(11-20) ZnS surface (P63mc), outermost layer ZnS, subsurface ZnS by r²SCAN → mean tensile surface stress (τ_11 + τ_22)/2 0.2 N/m